Simulation summary

When Cs2CoPd2S4 (cesium cobalt palladium sulfide) [No. 69] is calculated with HSE06, the calculated band gap is 2.07 eV. When RbTlY2S4 (rubidium thallium yttrium sulfide) [No. 187] is calculated with HSE06, the calculated band gap is 2.79 eV. When intermetallic Fe2Pd3Pt2 [No. 12] is calculated with r2SCAN, the calculated band gap is 0.00 eV. When CaInBi [Cmcm] is calculated with r2SCAN+rVV10, the calculated band gap is 0.00 eV. When K4IO5 [I4] is calculated with r2SCAN, the calculated band gap is 0.94 eV. We ran HSE06 on RbVBr3 (rubidium vanadium bromide) [No. 185] and found that its calculated band gap is 4.10 eV. When CeTb2N3 [P-3m1] is calculated with r2SCAN (remark: 4f levels left out), the calculated band gap is 0.00 eV. When Rb2Mg2BiAs (rubidium magnesium bismuth arsenide) [No. 99] is calculated with HSE06, the calculated band gap is 1.16 eV. We ran HSE06 on Ca(NH3)2Cl2 [No. 74] and found that its calculated band gap is 6.47 eV. We ran HSE06 on Ba2CaFeV2F14 [C2/c] and found that its calculated band gap is 2.47 eV. When Na2Ba3(CN2)4 [No. 14] is calculated with HSE06, the calculated band gap is 4.57 eV. When C11H21AlO6 [No. 2] is calculated with HSE06, the calculated band gap is 5.11 eV.